Crystal & Space group & System & Method & Result \\
\hline
Sr4Ir3C5 & C2/m & - & r²SCAN & minimum plasma frequency over polarization directions 0.33 eV; E_p,mid/E_p,max of the three principal plasma energies 0.61; flat-surface solar absorptance 61 %; T_vis (daylight, 200 nm thick film) 0.00 %; LSPR quality factor −ε′/ε″ (λ = 555 nm) 0.00; R(555 nm) 33 % \\
PdNb3 & Cmmm & wavelength: 555, thickness: 200 & PBEsol & minimum plasma frequency over polarization directions 4.81 eV; E_p,mid/E_p,max of the three principal plasma energies 0.84; R(555 nm) 64 %; LSPR quality factor −ε′/ε″ (λ = 555 nm) 0.37; lightness in CIE L*a*b* colour space 84; a* (redness/greenness) 2 \\